Computed values

We ran PBE on the (11-20) surface of GaAl2Sb3 in P3m1 (4.4 Å film) and found that its E_vac − E_CBM is 3.7 eV. We ran PW91 on rhombohedral AlGaO3(11-20) surface in R-3 (9.8 Å film) and found that its E_vac − E_CBM is 4.9 eV. When orthorhombic GaIn2P3(100) surface in Imm2 (6.1 Å film) is calculated with PBEsol, the E_vac − E_CBM is 4.8 eV. Experimentally, InP (F-43m) has an electron affinity of 4.4 eV (approximate value). When the (10-10) surface of wurtzite InP in P63mc (14.6 Å film) is calculated with revPBE, the E_vac − E_CBM is 4.2 eV. We ran LDA on rhombohedral Ge2SiSn(11-20) surface in R3m (8.2 Å film, hydrogen-capped) and found that its E_vac − E_CBM is 3.7 eV. When a two-dimensional crystal of AsGe5P5Si is calculated with PBE (remark: doubtful), the E_vac − E_CBM is 4.2 eV. When hexagonal FMgNZn(11-20) surface in P-6m2 (3.5 Å film) is calculated with PW91, the E_vac − E_CBM is 2.8 eV. We ran LAK on monoclinic Al3As3Bi2Ga3Sb(010) surface in Cm (12.8 Å film) and found that its E_vac − E_CBM is 3.7 eV.